Simulation summary

HISS gives a normal Si–Si bond in the vicinity of the Si(001)-SiO2 interface (model no. 2) (1.9 Å into the Si from interface 1, total charge 0, reaction: Si-Si + H2O → Si-OH + H-Si) (remark: one path at one site in one model; not checked against measurements) an EIS − E(site⁰) − E(H2O, gas) of -0.02 eV, a TS energy referenced to the separated reactants, neutral site and gas-phase H2O of 1.95 eV and a final-state energy relative to the isolated neutral site and gas-phase H2O of -0.58 eV.